First-principles data

Compound	Case	Theory	Remark	Absolute vacuum-level difference between the two surfaces [eV]
freestanding (100)-oriented nonpolar Pbcn ZrO2 thin film with a thickness of 6 cation layers	indexed on a 5.0 × 5.6 × 5.2 Å cell, with 1 × (O replaced by NH) on each face per 29 Å² cell	PBEsol on r²SCAN+rVV10 geometries	not checked against measurements; the Pbcn crystal isn't quite a minimum; it may have no barrier to the lower form; sensitive to the arrangement of H; only metastable	0.00